Calculated properties

At the r²SCAN level, nickel on the gallium sublattice at a threading edge dislocation with b = 1/3⟨11-20⟩ in GaN (gallium nitride) (P6_3mc, #186) (Burgers vector 1/3⟨11-20⟩, line along [0001], glide plane (1-100), core structure: 5/7 ring, one defect per 10.4 Å of line) shows a shortest bond length of Ni at the dislocation core in the +1 charge state of 1.85 Å, a Loewdin partial charge of the nickel atom at the dislocation core, for overall defect charge +1 of 1.06 e, a Hirshfeld μ(Ni), core site, charge state +1 of 1.25 Bohr magnetons, a distance of the lowest-energy site from the dislocation core centre, charge state +1 of 1.2 Å and a Voronoi excess volume, before segregation, of its most favourable core site at charge +1 of 12.8 %.